At the transition-state theory on ωB97M-V//PBE0-D3(BJ) level, the gas-phase reaction GaH2(NH2) → GaH + NH3 (remark: not checked against measurements) shows a log10 of the high-pressure rate constant in s⁻¹ (200 °C) of -15.7, a log10 of the high-pressure rate constant in s⁻¹ (300 °C) of -10.5 and a log10 of the high-pressure rate constant in s⁻¹ (400 °C) of -6.9.
According to transition-state theory on PBE0-D3(BJ), the gas-phase reaction SnH3(NEtMe) → SnH4 + MeN=CHMe (remark: not checked against measurements) has a log10 of the high-pressure rate constant in s⁻¹ (200 °C) of -13.9, a log10 of the high-pressure rate constant in s⁻¹ (300 °C) of -9.1 and a log10 of the high-pressure rate constant in s⁻¹ (400 °C) of -5.8.
At the transition-state theory on CCSD(T)//PBE0-D3(BJ) level, the gas-phase reaction SnCl3(O2CH) → SnHCl3 + CO2 (remark: not checked against measurements) shows a log10 of the high-pressure rate constant in s⁻¹ (200 °C) of -6.8, a log10 of the high-pressure rate constant in s⁻¹ (300 °C) of -3.3 and a log10 of the high-pressure rate constant in s⁻¹ (400 °C) of -0.8.
According to transition-state theory on CCSD(T)//PBE0-D3(BJ), the gas-phase reaction Bi(OEt)3 → BiH(OEt)2 + MeCHO (remark: not checked against measurements) has a log10 of the high-pressure rate constant in s⁻¹ (200 °C) of -5.2, a log10 of the high-pressure rate constant in s⁻¹ (300 °C) of -2.0 and a log10 of the high-pressure rate constant in s⁻¹ (400 °C) of 0.2.